Simulation summary

RuVTi (space group P3m1, trigonal)
functional: r2SCAN
density of states at the Fermi level: 0.74 per eV per atom

PdRh2Ni7 (space group P-1, triclinic)
functional: r2SCAN
density of states at the Fermi level: 0.99 per eV per atom

Ru2VTi (space group Fm-3m, cubic)
functional: r2SCAN
density of states at the Fermi level: 0.72 per eV per atom

SnPd15Sc4 (space group P4/mmm, tetragonal)
functional: r2SCAN
density of states at the Fermi level: 0.48 per eV per atom

SnUN (space group P4/nmm, tetragonal)
functional: r2SCAN
density of states at the Fermi level: 0.54 per eV per atom

ZnHf2Si (space group P21/m, monoclinic)
functional: r2SCAN
density of states at the Fermi level: 0.50 per eV per atom

Nb3C2 (space group Fddd)
functional: r2SCAN
density of states at the Fermi level: 0.54 per eV per atom

BaRhPdAl5 (space group Imm2)
functional: r2SCAN
density of states at the Fermi level: 0.37 per eV per atom

Ag7Ga2 (space group P-31m)
functional: r2SCAN
density of states at the Fermi level: 0.29 per eV per atom

Mg5Pd2In5 (space group C2/m)
functional: r2SCAN
density of states at the Fermi level: 0.36 per eV per atom

Sn2Ag2Mg2Y (space group R-3m, rhombohedral)
functional: r2SCAN
density of states at the Fermi level: 0.27 per eV per atom

Fe2La2Si2C (space group C2/m, monoclinic)
functional: r2SCAN
density of states at the Fermi level: 0.23 per eV per atom